Simulation summary

r²SCAN gives uranium platinum germanide (UPtGe) in #44 a number of 6d electrons per uranium atom in filled states of 2.7, an EF-referenced center of mass of the occupied U 6d partial DOS of -3.27 eV, a number of 5f electrons per uranium atom in filled states of 2.9, an EF-referenced center of mass of the occupied U 5f partial DOS of -0.81 eV, a number of 5d electrons per platinum atom in filled states of 8.8 and an EF-referenced center of mass of the occupied Pt 5d partial DOS of -3.99 eV.

r²SCAN predicts that lanthanum gold aluminum silicide (LaAu4Al8Si) in #139 has a number of 5d electrons per lanthanum atom in filled states of 2.3, an EF-referenced center of mass of the occupied La 5d partial DOS of -2.79 eV, a number of 4f electrons per lanthanum atom in filled states of 0.2, an EF-referenced center of mass of the occupied La 4f partial DOS of -1.95 eV, a number of 5d electrons per gold atom in filled states of 9.5 and an EF-referenced center of mass of the occupied Au 5d partial DOS of -6.29 eV.

r²SCAN predicts that thallium barium yttrium fluoride (TlBa2YF8) in #119 has a number of 4d electrons per yttrium atom in filled states of 0.9, a normalized first moment of the occupied Y 4d projected density of states about the VBM of -3.61 eV, a number of 2p electrons per fluorine atom in filled states of 5.7 and a normalized first moment of the occupied F 2p projected density of states about the VBM of -2.83 eV.

r²SCAN gives Pd8Ge2P in #12 a number of 3p electrons per phosphorus atom in filled states of 3.5 and an EF-referenced center of mass of the occupied P 3p partial DOS of -5.33 eV.

r²SCAN predicts that zirconium cobalt germanide (Zr2CoGe2) in #12 has a number of 4p electrons per germanium atom in filled states of 3.0 and an EF-referenced center of mass of the occupied Ge 4p partial DOS of -3.58 eV.

r2SCAN+rVV10 gives thallium indium bromide (TlIn3Br4) in #65 a number of 6s electrons per thallium atom in filled states of 2.0, a normalized first moment of the occupied Tl 6s projected density of states about the VBM of -4.92 eV, a number of 6p electrons per thallium atom in filled states of 0.8, a number of 5s electrons per indium atom in filled states of 1.9, a normalized first moment of the occupied In 5s projected density of states about the VBM of -3.20 eV and a number of 5p electrons per indium atom in filled states of 0.8.

r2SCAN+U gives Zn5MnO4(BO3)2 in #26 a number of 3d electrons per zinc atom in filled states of 9.9, an EF-referenced center of mass of the occupied Zn 3d partial DOS of -4.92 eV, a number of 3d electrons per manganese atom in filled states of 4.8, an EF-referenced center of mass of the occupied Mn 3d partial DOS of -5.11 eV, a number of 2p electrons per boron atom in filled states of 1.0 and an EF-referenced center of mass of the occupied B 2p partial DOS of -5.75 eV.

r²SCAN gives intermetallic Zr2V2FeCo in #38 a number of 3d electrons per cobalt atom in filled states of 7.8 and an EF-referenced center of mass of the occupied Co 3d partial DOS of -2.36 eV.